Simulation summary

## trigonal AgCu2Au (space group P3m1, trigonal), (10-10) biaxial strain, ε = -2.4%
r2SCAN meta-GGA results
DOS within ~0.2 eV of EF: 0.273 states/eV per atom
average electron speed at the Fermi level: 11.86 10⁵ m/s

## monoclinic W2PtNi (space group C2/m, monoclinic)
r2SCAN meta-GGA results
DOS within ~0.2 eV of EF: 0.811 states/eV per atom
average electron speed at the Fermi level: 4.757 10⁵ m/s